First-principles data

Within HSE06 hybrid DFT, Ir incorporated on the Mg sublattice in magnesium aluminate spinel in Fd-3m, no. 227 is found to have a distance from the Ir atom to its nearest neighbour, O (charge +3) of 1.83 Å, a displacement of the Ir atom from the lattice site (charge +3) of 0.09 Å, a distance from the Ir atom to its nearest neighbour, O (charge +2) of 1.91 Å, a displacement of the Ir atom from the lattice site (charge +2) of 0.17 Å, a distance from the Ir atom to its nearest neighbour, O (charge +1) of 1.94 Å and a displacement of the Ir atom from the lattice site (charge +1) of 0.17 Å.

the gas-phase ligand exchange Pt(CH3)3Cp + AlCl3 → Pt(CH3)2CpCl + Al(CH3)Cl2 was studied in ωB97X-D3(BJ), where its activation entropy at 298 K and 1 bar (from separated reactants, singlet path) equals -191.1 J/(mol K) and its zero-point contribution to the activation enthalpy (from separated reactants, singlet path) equals 1.0 kJ/mol.

Within r2SCAN meta-GGA, Li migration by the vacancy mechanism in Ni3Si in Pm-3m (on Ni's site, paired with a vacancy of Ni) (remark: not checked against measurements; an upper bound; activation energies built on it missed their lab check) is found to have a migration barrier (in all three dimensions) of 1.07 eV and a top of the highest hop in which the guest moves (above the lowest guest-vacancy pair) of 0.47 eV.

the first transition state in the aqueous cleavage of the In-O bond of In(OH)2(H2O)-OSn(OH)3 (a cluster model of an oxide of In, Ga, Zn or Sn, such as IGZO or ITO) by F⁻ (3 further explicit waters, etchant at 1 mol/L, a path on which the metal first binds the new group; at this point: In-F forms) was studied in B3LYP-D4/C-PCM, where its magnitude of the imaginary frequency equals 93 cm-1.

Be on Ga's site next to Be on Ga's site in beta-Ga2O3 in C2/m (charge -1, spin 1/2, on the Ga site with 4 O at a mean 1.84 Å and the Ga site with 4 O at a mean 1.84 Å, about Cs symmetry, nucleus: Be with 4 O at 1.64 to 1.81 Å, part of the defect, 1.81 Å from the atom with the most spin, mean of 2 alike) was studied in DD-PBE0 on HSE06 geometries, where its isotropic ⁹Be hyperfine coupling a equals 3.12 MHz, its axial ⁹Be hyperfine coupling b (A∥ = a + 2b) equals -1.23 MHz, its quadrupole coupling eQVzz/h of ⁹Be equals 0.82 MHz and its net spin on the atom (in its Voronoi cell) equals -0.008 electrons.

the surface reaction H$_{2}$O$_{2}$_ads → OOH_ads + H_ads on Ir(111) with 2.9 × 10¹⁴ cm⁻² of preadsorbed PF$_{3}$ (in-plane cell area 1.03 nm²) was studied in harmonic transition-state theory on optB88-vdW//rev-vdW-DF2 (remark: the same calculation in rev-vdW-DF2 missed its lab check on clean surfaces' barriers; may be too fast, as any rise to the separated fragments isn't counted; a reactant or product has no intact minimum; further bonds break past the saddle), where its log10 of the forward rate constant in s⁻¹ (200 °C) equals 7.1, its log10 of the forward rate constant in s⁻¹ (300 °C) equals 8.1 and its log10 of the forward rate constant in s⁻¹ (400 °C) equals 8.7.

Within ωB97M-V/C-PCM//B3LYP-D4, HF$_{2}$⁻ attack on a VO(OH)$_{2}$-OVO(OH)$_{2}$ cluster representing V$_{2}$O$_{5}$ with V–O bond rupture in aqueous medium (alternative path (not the lowest found) with the incoming ligand adding to the metal first, 3 extra explicit waters, 1 M etchant) (remark: this method missed its lab check; the metal has fewer neighbors than in many solids, so may react far more easily than its film; the metal may hold too few waters; ωB97M-V's barriers on metals are below measured ones; forms with a further bridge, which can be much lower, were left out) is found to have a Gibbs energy barrier at 25 °C (largest rise from the reactants or any minimum reached first) of 35.1 kJ/mol.

The complex formed by antisite Si on the Hf sublattice and B incorporated on the Si sublattice in hafnon (hafnium silicate) (charge -2, spin 1/2, about Cs symmetry, nucleus: B with 4 O at 1.46 to 1.54 Å, part of the defect, 2.41 Å from the atom with the most spin) was studied in DD-PBE0 on HSE06 geometries, where its isotropic ¹¹B hyperfine coupling a equals -0.57 MHz, its axial ¹¹B hyperfine coupling b (A∥ = a + 2b) equals 0.61 MHz, its quadrupole coupling eQVzz/h of ¹¹B equals 0.74 MHz and its net spin on the atom (in its Voronoi cell) equals 0.001 electrons.

The etch step (*Si)(*SiH)SiF2 + HF(g) + HF(g) → (*Si)SiF3 + *SiH2 + HF(g) (HF breaking the Si-Si chain bond, with a second HF as the proton's relay; once the site has reacted with 1 HF) on H-Si(110) surface with each top Si atom singly terminated (simulation cell of 1.25 nm²) was studied in r2SCAN+rVV10 (remark: this method missed its lab check on barriers; a lower path may exist; other bonds change too), where its activation barrier (from the adsorbed state) equals 1.52 eV, its transition-state energy (relative to the separated reactants) equals 0.80 eV and its reverse barrier (from the adsorbed products) equals 1.89 eV.

Within G0W0 from r2SCAN + r2SCAN+rVV10 relaxation energies, P incorporated on the Mg sublattice in cubic ordered Mg$_{0.75}$Cd$_{0.25}$Te in P-43m, no. 215 (alloy with ordered site occupancies) (remark: spin-orbit coupling matters here, and is left out; the host's gap may be too narrow; not converged with the cell's size; not checked against measurements) is found to have a transition level above valence band (+1/0) of 1.91 eV and a transition level above valence band (0/-1) of 2.28 eV.

Within harmonic transition-state theory on optB88-vdW//rev-vdW-DF2, MoBr$_{4}$* + H* → MoBr$_{3}$* + HBr* on Si-terminated Mo$_{5}$Si$_{3}$(110) (remark: the same calculation in rev-vdW-DF2 missed its lab check on barriers; the path's real top is probably higher; only an estimate, as no saddle converged) is found to have a log10 of the forward rate constant in s⁻¹ (200 °C, per site at unit coverages) of -12.4, a log10 of the forward rate constant in s⁻¹ (300 °C, per site at unit coverages) of -7.5, a log10 of the forward rate constant in s⁻¹ (400 °C, per site at unit coverages) of -4.1 and a log10 of the backward rate constant in s⁻¹ (300 °C, per site at unit coverages) of -9.3.

Hg-substituted InSb (F-43m, 3.12% Hg occupancy on the In site, 4.5×10²⁰ cm⁻³) (non-SOC calculation, ordered array of charge-neutral dopants, undoped r2SCAN+rVV10 cell parameters) was studied in HSE06 on r2SCAN geometries (remark: this method missed its lab check), where its rise of the absorption edge equals 0.334 eV, its optical effective mass of the holes equals 0.366 m_e and its unscreened plasma energy equals 1.30 eV.